crystal & space group & case & method & result \\
\hline
L10 iron palladium (110) & P4/mmm & 9.6 Å film & PBE & electron work function 4.5 eV \\
molybdenum phosphide & P6$_{3}$/mmc & - & r2SCAN & density of states within about 0.2 eV of the Fermi energy 0.399 states/eV per atom \\